DFT results

With r2SCAN+rVV10, we obtain for the reaction Si-Si + HBr → Si-Br + H-Si of one molecule with one Si-Si bond in hydrogenated amorphous silicon carbide (SiC:H) with 42% H (modelled as Si40C44H60) (at one 2.31 Å bond picked as typical, with the attacked Si bonded to 1 H, 2 C and 1 Si, and the leaving Si to 2 C and 2 Si at angles of 103°, 113° and 114° to the bond) (remark: this method missed its lab check on reaction energies; the glass is a bond-switching model) a free energy of reaction (each gas at 1 bar, 25 °C) of 1.39 eV, a free energy of reaction (each gas at 1 bar, 400 °C) of 1.99 eV and a free energy of reaction (each gas at 1 bar, 900 °C) of 2.77 eV. Calculations on the reaction In-O + NH3 → In-NH2 + H-O of one molecule with one In-O bond in InGaZnO$_{4}$ glass (at one 2.27 Å bond picked for a low product, with the attacked In bonded to 5 O, and the leaving O to 1 Ga, 2 Zn and 1 In at angles of 90°, 95° and 118° to the bond) with r2SCAN+rVV10 (remark: this method missed its lab check on reaction energies; a learned potential made the glass; other bonds change too; the search is unsure in glasses with a metal; the attacked bond doesn't fully break; includes a lasting rearrangement of the glass) yield a free energy of reaction (each gas at 1 bar, 25 °C) of 0.37 eV, a free energy of reaction (each gas at 1 bar, 400 °C) of 1.02 eV and a free energy of reaction (each gas at 1 bar, 900 °C) of 1.86 eV. With r2SCAN+rVV10, we obtain for the reaction Ga-O + HBr → Ga-Br + H-O of one molecule with one Ga-O bond in Ga$_{2}$O$_{3}$ glass (one bond chosen for a low-lying TS, d(Ga–O) = 1.96 Å, ∠Ga–O–Ga = 95° and 106° from this bond, 5 O on the attacked Ga, 3 Ga on the leaving O) (remark: this method missed its lab check on reaction energies; a learned potential made the glass; other bonds change too; the search is unsure in glasses with a metal; the molecule falls apart with no barrier; includes a lasting rearrangement of the glass) a free energy of reaction (each gas at 1 bar, 25 °C) of -0.28 eV, a free energy of reaction (each gas at 1 bar, 400 °C) of 0.32 eV and a free energy of reaction (each gas at 1 bar, 900 °C) of 1.10 eV. With r2SCAN+rVV10, we obtain for the reaction Si-O + H2S → Si-SH + H-O of one molecule with one Si-O bond in phosphosilicate glass with one P to eight Si (modelled as Si32P4O74) (at one 1.61 Å bond picked as typical, with the attacked Si bonded to 4 O, and the leaving O to 2 Si at an angle of 158° to the bond) (remark: this method missed its lab check on reaction energies; the glass is a bond-switching model) a free energy of reaction (each gas at 1 bar, 25 °C) of 1.54 eV, a free energy of reaction (each gas at 1 bar, 400 °C) of 2.15 eV and a free energy of reaction (each gas at 1 bar, 900 °C) of 2.91 eV. Calculations on the reaction Hf-O + H2 → Hf-H + H-O of one molecule with one Hf-O bond in amorphous La2Hf2O7 (at one 2.15 Å bond picked for a low transition state and for a low product, with the attacked Hf bonded to 6 O, and the leaving O to 2 Hf and 2 La at angles of 90°, 123° and 126° to the bond) with r2SCAN+rVV10 (remark: this method missed its lab check on reaction energies; a learned potential made the glass; other bonds change too; the search is unsure in glasses with a metal; the energy may include a settling of the glass) yield a free energy of reaction (each gas at 1 bar, 25 °C) of 0.50 eV, a free energy of reaction (each gas at 1 bar, 400 °C) of 1.01 eV and a free energy of reaction (each gas at 1 bar, 900 °C) of 1.68 eV. With r2SCAN+rVV10, we obtain for the reaction Al-O + H2O → Al-OH + H-O of one molecule with one Al-O bond in LaAlO$_{3}$ glass (attack at Al with 4 O nearest neighbors, breaking a typical 1.78 Å bond to O, which has 2 Al and 1 La neighbors and bond angles of 114° and 122° with that bond) (remark: this method missed its lab check on reaction energies; a learned potential made the glass; other bonds change too; the search is unsure in glasses with a metal) a free energy of reaction (each gas at 1 bar, 25 °C) of 0.49 eV, a free energy of reaction (each gas at 1 bar, 400 °C) of 1.13 eV and a free energy of reaction (each gas at 1 bar, 900 °C) of 1.95 eV. With r2SCAN+rVV10, we obtain for the reaction Al-O + HCl → Al-Cl + H-O of one molecule with one Al-O bond in amorphous Al3O3N (at one 1.7 Å bond picked for a low product, with the attacked Al bonded to 4 O, and the leaving O to 2 Al at an angle of 166° to the bond) (remark: this method missed its lab check on reaction energies; a learned potential made the glass; other bonds change too; the search is unsure in glasses with a metal; the molecule falls apart with no barrier; the attacked bond doesn't fully break) a free energy of reaction (each gas at 1 bar, 25 °C) of 0.74 eV, a free energy of reaction (each gas at 1 bar, 400 °C) of 1.36 eV and a free energy of reaction (each gas at 1 bar, 900 °C) of 2.16 eV. Calculations on the reaction Si-O + HCl → Si-Cl + H-O of one molecule with one Si-O bond in HfSiO$_{4}$ glass (attack at Si with 4 O nearest neighbors, breaking a typical 1.65 Å bond to O, which has 1 Si and 2 Hf neighbors and bond angles of 95° and 127° with that bond) with r2SCAN+rVV10 (remark: this method missed its lab check on reaction energies; a learned potential made the glass; other bonds change too; the search is unsure in glasses with a metal; the molecule splits at another bond first) yield a free energy of reaction (each gas at 1 bar, 25 °C) of 1.66 eV, a free energy of reaction (each gas at 1 bar, 400 °C) of 2.27 eV and a free energy of reaction (each gas at 1 bar, 900 °C) of 3.04 eV. Calculations on the reaction Si-C + HCl → Si-Cl + H-C of one molecule with one Si-C bond in SiOCN (amorphous, 11 at% H, model formula Si$_{40}$O$_{40}$N$_{18}$C$_{10}$H$_{14}$) (Si–C 2.02 Å, one bond taken as typical, target Si linked to 2 O and 2 C, outgoing C linked to 4 Si at 100°/110°/122° to the bond) with r2SCAN+rVV10 (remark: this method missed its lab check on reaction energies; the glass is a bond-switching model; other bonds change too) yield a free energy of reaction (each gas at 1 bar, 25 °C) of -0.37 eV, a free energy of reaction (each gas at 1 bar, 400 °C) of 0.24 eV and a free energy of reaction (each gas at 1 bar, 900 °C) of 1.01 eV. Calculations on the reaction W-O + H2 → W-H + H-O of one molecule with one W-O bond in WO$_{3}$ glass (one typical bond, r = 1.83 Å, θ(W–O–W) = 112°, nearest neighbors of attacked W: 6 O, of leaving O: 2 W) with r2SCAN+rVV10 (remark: this method missed its lab check on reaction energies; a learned potential made the glass; its cells are open ones, with large voids; the search is unsure in glasses with a metal; reducing the cations instead may be far more favourable; the attacked bond doesn't fully break) yield a free energy of reaction (each gas at 1 bar, 25 °C) of 1.40 eV, a free energy of reaction (each gas at 1 bar, 400 °C) of 1.90 eV and a free energy of reaction (each gas at 1 bar, 900 °C) of 2.58 eV. With r2SCAN+rVV10, we obtain for the reaction Ge-S + HBr → Ge-Br + H-S of one molecule with one Ge-S bond in GeS$_{2}$ glass (for one 2.35 Å Ge–S bond chosen for its low-energy transition state, attacked Ge coordinated by 2 S, leaving S by 2 Ge, Ge–S–Ge angle 83°) (remark: this method missed its lab check on reaction energies; a learned potential made the glass) a free energy of reaction (each gas at 1 bar, 25 °C) of -0.40 eV, a free energy of reaction (each gas at 1 bar, 400 °C) of 0.12 eV and a free energy of reaction (each gas at 1 bar, 900 °C) of 0.78 eV. Calculations on the reaction Ge-O + HCl → Ge-Cl + H-O of one molecule with one Ge-O bond in GeO$_{2}$ glass (a single 1.74 Å bond, picked for its low product energy, between the attacked Ge (bound to 4 O) and the leaving O (bound to 2 Ge, bond angle 136°)) with r2SCAN+rVV10 (remark: this method missed its lab check on reaction energies; a learned potential made the glass; the attacked bond doesn't fully break) yield a free energy of reaction (each gas at 1 bar, 25 °C) of -0.43 eV, a free energy of reaction (each gas at 1 bar, 400 °C) of 0.14 eV and a free energy of reaction (each gas at 1 bar, 900 °C) of 0.87 eV.